Simulation summary

Formula; Symmetry; Case; Method; Remark; Result
Mg₂Cu₃S₄Te; R3m, No. 160; uniaxial strain ε = +1.5% along [0001]; rVV10; -; density of states within about 0.2 eV of the Fermi energy 0.649 states/eV per atom
Hf₂Mn₃Fe; R3̄m, No. 166; uniaxial strain ε = +1% along [0001]; OFR2; -; net magnetic moment μ 0.60 μB per atom
SrVF₆; R3̄m, No. 166; -; HSE06; -; E_f -3.50 eV per atom
FrKTiCl₆; F4̄3m, No. 216; -; EV93; doubtful; electron effective mass m* 3.39 mₑ
Mg₂TeO₅; Cmcm, No. 63; -; r2SCAN; without LO-TO splitting; highest phonon wavenumber at q = 0 (without LO–TO splitting) 851 cm-1
Tl₃PS₃; R3m, No. 160; -; PET-OMat-S (machine-learned potential); without LO-TO splitting; highest phonon wavenumber at q = 0 (without LO–TO splitting) 413 cm-1
Ca₆ZrSe₈; Fm3̄m, No. 225; under biaxial strain of -1.2% in the (111) plane; r2SCAN; -; low-frequency dielectric constant 12.2
LiLu₂NbO₆; R3, No. 146; constrained to the LiLa₂NbO₆ lattice; TASK; -; calculated band gap Eg 4.29 eV
Ir₇Cd; Fm3̄m, No. 225; -; PET-MAD-S 1.6 (machine-learned potential); -; atomic volume 14.7 Å³ per atom
Mg₂ScNbO₆; Fm3̄m, No. 225; -; r2SCAN; -; E_f -2.64 eV per atom
VGe₂W₃; P4/mmm, No. 123; -; MACE-MPA-0 (machine-learned potential); -; K0 217 GPa
InFeB₂O₆; R3̄, No. 148; -; r2SCAN+rVV10; "not the ground state; doubtful"; electron effective mass m* 3.25 mₑ
InAl₆P₇; Imm2, No. 44; -; r2SCAN+D3(BJ)-ATM; doubtful; electron effective mass m* 0.34 mₑ
Li₂PbF₆; P3̄1m, No. 162; -; LDA; -; K0 72 GPa
Mg4Se7O; R3; -; r2SCAN; -; E_f -1.06 eV per atom
MgZr₆Al; P4/mmm, No. 123; -; HSE06; -; K0 92 GPa
chalcopyrite-type CuPN₂; -; under biaxial strain of -1.6% in the (110) plane; r2SCAN+D3(BJ); without LO-TO splitting; highest phonon wavenumber at q = 0 (without LO–TO splitting) 1051 cm-1
InGa₃N₄; Pmm2, No. 25; under 4 GPa; GFN1-xTB (tight binding); -; atomic volume 13.3 Å³ per atom
CdO; Fm3̄m, No. 225; -; LDA; -; density of states within about 0.4 eV of the Fermi energy 0.288 states/eV per atom
Au4Cu; I4/mmm; -; WC; -; density of states within about 0.2 eV of the Fermi energy 0.302 states/eV per atom
RuPt; P4/mmm, No. 123; +1.8% shear deformation between [100] and [001]; r2SCAN; -; "⟨dNN⟩ 2.712 Å; shortest Pt–X distance (X in the first shell) 2.712 Å; d_max from Pt to its first coordination shell 2.753 Å"
MgY₂HfO₆; R3̄, No. 148; -; r2SCAN-L; -; electron effective mass m* 0.75 mₑ
Nb₆SnBi; Pm3̄, No. 200; -; MACE-MPA-0 (machine-learned potential); -; atomic volume 19.1 Å³ per atom
HfSi₂GeS₈; Cmm2, No. 35; -; PBEsol; -; atomic volume 18.8 Å³ per atom
Mg₄Sb₂O; I4/mmm, No. 139; constrained to the Mg₄Bi₂O lattice; LDA; -; min. optical phonon freq. at Γ (imag. as negative) 84.35 cm-1
Sc₆O; P3̄1m, No. 162; uniaxial strain ε = -3% along [0001]; SevenNet-l3i5 (machine-learned potential); -; "strain energy per atom 6.625 meV per atom; uniaxial stress (tension positive) -3.474 GPa"
LaScPt₂Zn; I4̄m2, No. 119; constrained to the SrScPt₂Zn lattice; PBEsol; -; "basal-plane ρe-ph at 300 K 50.98 μΩ·cm; c-axis ρe-ph at 300 K 67.64 μΩ·cm; electron-phonon mass enhancement parameter λ 0.984; electronic mean free path ℓ at 300 K 2.950 nm"
WCuAl; Imma; -; PBEsol; -; K0 218 GPa
NiBi₂; C2/m, No. 12; -; r2SCAN; -; density of states within about 0.2 eV of the Fermi energy 0.456 states/eV per atom
InGaAl₃P₅; Imm2, No. 44; -; PBEsol; -; low-frequency dielectric constant 11.6
TlScF₆; R3̄, No. 148; under 15 GPa; HISS; -; min. optical phonon freq. at Γ (imag. as negative) 23.23 cm-1
MnCo₂Pb₃; Cmmm, No. 65; constrained to the MnCo₂Sn₃ lattice; r2SCAN; -; "⟨dNN⟩ 2.624 Å; mean Pb-site bond distance (CN = 6) 2.664 Å"